Formula & Symmetry & Case & Theory & Remark & Result & measured \\
\hline
L12 InPt$_3$ & - & - & DFT-PBEsol & - & mean density of states in a window of roughly ±0.2 eV centred on E$_F$ 0.750 states/eV per atom; avg. Fermi velocity v$_F$ 3.922 10⁵ m/s; Voigt–Reuss–Hill shear modulus 76.34 GPa; Hill-averaged Young's modulus 206.1 GPa; single-crystal elastic constant C11 299.7 GPa; single-crystal elastic constant C12 193.3 GPa & - \\
WMoS2Se2 & P-6m2 & +1% uniaxial strain along [1-100] & PBE+D3(BJ) & without LO-TO splitting & highest optical phonon frequency at Γ 422 cm⁻¹ & - \\
MoCrO$_6$ & - & 2D sheet & DFT-PBE & - & calculated band gap 0.00 eV & - \\
SnGeSi4 & P3m1 & - & PET-MAD-S 1.6 (machine-learned potential) & - & volume per atom 22.8 Å³ per atom & - \\
Sn$_2$GeSe$_6$ & - & 2D sheet, biaxially strained in plane by +6% & DFT-PBE & - & directional harmonic mean hole mass ⟨1/m$_h$*⟩⁻¹ 0.407 m0; E$_{strain}$ 64.69 meV per atom; mean in-plane stress (σ$_{xx}$ + σ$_{yy}$)/2 (negative in compression) 3.536 N/m & - \\
Nb6CN5 & P2/m & - & DFT (r2SCAN) & - & lattice parameter along the a axis 5.415 Å; length of lattice vector b 3.125 Å; c 7.691 Å; crystal density 8.160 g cm⁻³; average nearest-neighbor distance ⟨d$_{NN}$⟩ 2.187 Å; β (conventional cell) 90.07 deg & - \\
TaW2N3 & P-62c & +1.2% biaxial strain in the (0001) plane & DFT-PBE & - & lattice strain Δd/d$_0$ of the (0001) planes -0.675 % & - \\
CdSrAsI & Pmm2, No. 25 & - & DFT-PBEsol & without LO-TO splitting & highest optical phonon frequency at Γ 235 cm⁻¹ & - \\
FeCo & R-3m, No. 166 & - & DFT-PBE & - & net magnetization 1.96 μ_B/atom & FeCo (Pm-3m): saturation moment per atom = 2.5 μB (0 K) \\
VSnSe4 & P-3m1 & +0.75% biaxial strain in the (0001) plane & DFT (LDA) & - & mean density of states in a window of roughly ±0.2 eV centred on E$_F$ 0.499 states/eV per atom; spin polarization near E$_F$ 72.77 %; maximum site-projected spin moment 1.429 Bohr magnetons & - \\
AuInP$_2$ & P-4m2, No. 115 & - & DFT-PBE & - & lowest zone-center optical phonon frequency (negative if imaginary) 68.47 cm⁻¹ & - \\
WSeTe & P-3m1 & - & SevenNet-0+D3(BJ) (machine-learned potential) & without LO-TO splitting & highest optical phonon frequency at Γ 240 cm⁻¹ & - \\